Calculated properties

- rebonded SB step model of otherwise clean Si(001)-(2 × 1), reaction CH3* + H* → CH4(g) (recombinative desorption) at two neighbouring rebonded atoms at a step's foot (Si-CH3 and Si-H), 4.73 nm² cell: RPBE//r²SCAN+rVV10 (remark: r2SCAN+rVV10 missed its lab check on barriers; its electronic state is in doubt; other bonds change too; the steps were kept buckled, though a level form with spins is lower in some methods) reverse activation energy from the adsorbed products 1.37 eV
- hydroxylated (101) surface of α-cristobalite SiO2, 4.9 OH nm⁻², all single silanols, reaction O-Hf(NEtMe)3* + AcOH → O-Hf(NEtMe)2(OAc)* + HNEtMe (co-reactant's ligand exchange; following O-H* + Hf(NEtMe)4 → O-Hf(NEtMe)3* + HNEtMe; the grafted Hf is bonded to one O and one OH of the surface), 1.63 nm² cell: HSE06-D3(BJ)//r²SCAN+rVV10 (remark: r2SCAN+rVV10 missed its lab check on barriers; a higher saddle may lie on the way; other bonds change too; the saddle may be that of another motion) reverse activation energy from the adsorbed products 1.45 eV